Calculated properties

DFT-LDA predicts that the In_Ga[0] defect in In4Ga2P3As3 (No. 115) (24 atoms per supercell, pure elements as reference) (remark: doubtful: it includes the strain energy of another functional's geometry) has a defect formation energy of 0.12 eV.
DFT (PBEsol) gives the O_i[0] defect in Pt2Pd9Ag (No. 123) (24 atoms per supercell, pure elements as reference) a defect formation energy of 1.26 eV.
DFT-LDA predicts that the Al_B defect in W2FeB2 (No. 127) (1 out of 12) (remark: doubtful: it includes the strain energy of another functional's geometry) has an energy of substitution of 3.08 eV.
DFT-LDA gives Mg2NiCu (110) (No. 225) (4.3 Å thick film) a density of states within about 0.2 eV of the Fermi energy of 0.502 states/eV per atom.